Calculated properties

Formula & Case & Theory & Remark & Result \\
\hline
gaseous Mo(NtBu)Br2 & name: dibromo(tert-butylimido)molybdenum & G0W0@ωB97X-D3(BJ)//ωB97X-D3(BJ) & not checked against measurements & binding energy of occupied level 7 (counted from the highest, with levels of like energy grouped) 10.7 eV; binding energy of occupied level 8 (counted from the highest, with levels of like energy grouped) 11.2 eV; binding energy of occupied level 9 (counted from the highest, with levels of like energy grouped) 11.4 eV; binding energy of occupied level 10 (counted from the highest, with levels of like energy grouped) 11.4 eV; binding energy of occupied level 11 (counted from the highest, with levels of like energy grouped) 12.1 eV; binding energy of occupied level 12 (counted from the highest, with levels of like energy grouped) 12.2 eV \\
gaseous Mn(CO)2 & name: dicarbonylmanganese & G0W0@ωB97X-D3(BJ)//ωB97X-D3(BJ) & not checked against measurements & binding energy of occupied level 7 (counted from the highest, with levels of like energy grouped) 15.4 eV; binding energy of occupied level 8 (counted from the highest, with levels of like energy grouped) 18.4 eV; binding energy of occupied level 9 (counted from the highest, with levels of like energy grouped) 34.1 eV \\